First-principles data

[HSE06 on r²SCAN+rVV10 geometries] wurtzite ZnO with uncompensated vacancies on 2.08% of the O sites, stress-free, Zn48O47 cell, lowest unconstrained path found for polarization reversal in 48 formula units (remark: not checked against measurements): polarization switching barrier = 52.8 meV per formula unit